DFT results

| formula | symmetry | system | method | remark | result |
|---|---|---|---|---|---|
| O_i in amorphous InGaZnO4 | - | q = -1, O bound to Ga (1.90 Å), Zn (1.94 Å) and Zn (2.07 Å) | r2SCAN | a learned potential made the glass | Bader effective charge of that O -0.96 e |
| cubic trimolybdenum silicide | Pm-3n | silicon-site tungsten | r2SCAN | not checked against measurements | relative formation energy of W (most stable site = 0) under extreme Mo-rich conditions, at which a native defect forms at no energy cost 0.00 eV; relative formation energy of W (most stable site = 0) under extreme Si-rich conditions, at which a native defect forms at no energy cost 3.52 eV; formation energy relative to the most stable W site, at the midpoint of the chemical potential range 1.57 eV |
| wurtzite zinc oxide | - | zinc-site titanium, charge +2, atom: O with 1 Ti at 1.84 Å and 3 Zn at 2.10 Å, 1.8 Å from the defect | r2SCAN | - | O Bader charge q (ground state) -1.23 e; defect-induced change in the Bader charge on oxygen 0.04 e |
| amorphous SiBCN containing 8 atomic percent hydrogen (modeled as Si28B24N54C8H10) | - | reaction Si-C + HBr → Si-Br + H-C of one molecule with one Si-C bond, single typical site: bond length 1.96 Å, Si under attack with 3 N and 1 C neighbors, departing C with 1 B and 3 Si neighbors and angles to the bond of 80°, 108° and 134° | PBE0-D3(BJ) on r²SCAN+rVV10 geometries | the same calculation in r2SCAN+rVV10 missed its lab check on reaction energies; the glass is a bond-switching model; other bonds change too; this glass's gap and easiest reactions may be those of defects; the molecule splits at another bond first | ΔE_rxn (vs. free molecule + empty glass, negative = favourable) -1.98 eV |
| gas-phase ion-pair formation e⁻ + ZrCl2(OEt) → ZrCl(OEt)⁺ + Cl⁻ + e⁻ | - | - | r²SCAN-D4//ωB97X-D3(BJ) | not checked against measurements | thermochemical threshold at 0 K 8.14 eV |
| ethanethiol molecule adsorbed on the clean (10-10) surface of GaN | - | coverage 1.01 per nm², reacted: split into C2H5S (on Ga) and H (on N), 1 S-H bond opened | ωB97M-V//r²SCAN+rVV10 | not checked against measurements; other products may be lower | adsorption energy of the reacted state relative to the gas-phase molecule (negative if exothermic) -2.88 eV |
| elementary step Al(N(CH3)2)(C2H5)2* → N(CH3)2* + Al(C2H5)2* on Al3Ta(110) with Al termination | - | - | harmonic transition-state theory on RPBE//rev-vdW-DF2 | - | lg(k_fwd/s⁻¹) at 200 °C 6.1; lg(k_fwd/s⁻¹) at 300 °C 7.4; lg(k_fwd/s⁻¹) at 400 °C 8.3; log10 of the reverse rate constant in s⁻¹ at 300 °C, per site at unit coverages 5.8; log10 γ at 300 °C, γ = reaction probability per gas-surface collision -8.3 |
| gas-phase reaction Pt(CO)3(CNMe) → Pt(CO)3 + CNMe | - | CNMe: methyl isocyanide | PBE0-D3(BJ) | not checked against measurements | bond dissociation enthalpy at 298 K 79.1 kJ mol⁻¹; ΔrS(298 K, 1 bar) 139 J/(mol K) |
| gaseous GaF3(py) | - | name: trifluoro(pyridine)gallium | ωB97X-D3(BJ) | - | centre-to-ligand Ga–F distance 1.762 Å; r(Ga-N) 2.018 Å; min ∠F-Ga-F 114 degrees; maximum bond angle θ(F-Ga-F) 119 degrees; min ∠F-Ga-N 100 degrees; maximum bond angle θ(F-Ga-N) 105 degrees |
| ferroelectric t-PbZr0.5Ti0.5O3(001) (P4mm) between (001)-oriented aluminum plates with no voltage across them | - | 17 cation planes thick, ending in PbO, ordered alloy, fcc Al strained to fit the film, abrupt single-domain model | r²SCAN+rVV10 | not checked against measurements; an electrode reconstructed | out-of-plane electric field Ez inside the film (negative if antiparallel to P) -2.1 MV/cm |
| pseudomorphic Ti overlayer on Au(110) | - | - | r²SCAN+rVV10 | - | film strain from lattice misfit, fcc (110) at the same volume per atom as the unstrained state (positive for tension) 0.1 % |
| F on O's site in amorphous In2O3 | - | Fermi level at the conduction band minimum, against ½F2 and ½O2 | DD-PBE0 | a learned potential made the glass; not checked against measurements; some sites trap no further electrons | std. dev. of formation energy over sites, q = +1 0.34 eV |
| reaction CF3CH=CF2(g) + e⁻ → CF3CCF2(g) + H⁺(g) + 2e⁻ | - | parent molecule: 1,1,3,3,3-pentafluoropropene | CCSD(T)//ωB97X-D3(BJ) | - | thermochemical threshold at 0 K 18.67 eV |
| alpha-alumina | - | aluminum-site cerium, charge state +1, free-carrier scattering neglected, defect concentration 1 × 10²⁰ cm⁻³, directionally averaged | HSE06 (partly with r²SCAN force constants) + T-matrix and Boltzmann transport | the same calculation in r2SCAN missed its lab check on dopants that give free carriers; the defect's scattering is probably a little low; may not be converged in the phonon mesh | lattice thermal conductivity suppression (1 − κL/κL,0) at room temperature 34 %; increase in inverse thermal conductivity at room temperature 14 m K/kW |
| AlN in the flat-layer P6_3/mmc-type hexagonal structure (planarity imposed), 16.7% of cation sites occupied by Y | - | wz (0001) in-plane lattice, ε∥ = -1%, 1 SQS, Al40Y8N48 | HSE06 on r²SCAN+rVV10 geometries | not checked against measurements | VBM relative to the wurtzite film's VBM (anion-aligned) 1.06 eV; conduction-band minimum (CBM) position vs. that of the WZ film, with energies lined up at the anions -0.18 eV |
| hexagonal ruthenium | P6_3/mmc | substitutional lithium | RPBE on r²SCAN geometries | not checked against measurements | Li defect formation energy (reference: elemental bulk Li) 0.96 eV |